compound & functional & remark & result \\
\hline
individual Mo adatom at the Mg(0001) B-step with triangular microfacets & transition-state theory on RPBE with r2SCAN+rVV10's prefactor & the same calculation in r2SCAN+rVV10 missed its lab check on barriers; the adatom is metastable, as it's lower once it enters or rearranges the surface; functionals disagree on its spin; the prefactor is assumed, and may be tenfold off; only a scale, as the barrier is under 3 kT & rate per path of descending the step by exchange (25 °C) 6.7e+11 s⁻¹; rate per path of descending the step by exchange (100 °C) 7.3e+11 s⁻¹; rate per path of descending the step by exchange (250 °C) 7.9e+11 s⁻¹; rate per path of descending the step by exchange (400 °C) 8.3e+11 s⁻¹ \\
individual Al adatom at the Ru(0001) B-step with triangular microfacets & transition-state theory on PBEsol & the same calculation in r2SCAN+rVV10 missed its lab check on barriers; the prefactor is assumed, and may be tenfold off & rate per path of descending the step by exchange (25 °C) 2.8 s⁻¹; rate per path of descending the step by exchange (100 °C) 770 s⁻¹; rate per path of descending the step by exchange (250 °C) 460000 s⁻¹; rate per path of descending the step by exchange (400 °C) 1.6e+07 s⁻¹ \\
a single Cr adatom at a close-packed step of Rh(100) & transition-state theory on r2SCAN+rVV10 with PBEsol's prefactor & this method missed its lab check on barriers; the program warned about an electronic state; functionals disagree on its spin; the slab's magnetism may be an artefact; the prefactor is assumed, and may be tenfold off & rate per path of descending the step by exchange (25 °C) 5e-05 s⁻¹; rate per path of descending the step by exchange (100 °C) 0.13 s⁻¹; rate per path of descending the step by exchange (250 °C) 1000 s⁻¹; rate per path of descending the step by exchange (400 °C) 150000 s⁻¹ \\
individual Co adatom at the Zr(0001) B-step with triangular microfacets & transition-state theory on r2SCAN+rVV10 with PBEsol's prefactor & this method missed its lab check on barriers; functionals disagree on its spin; the slab's magnetism may be an artefact; the prefactor is assumed, and may be tenfold off & rate per path of descending the step by exchange (25 °C) 2.1e+11 s⁻¹ \\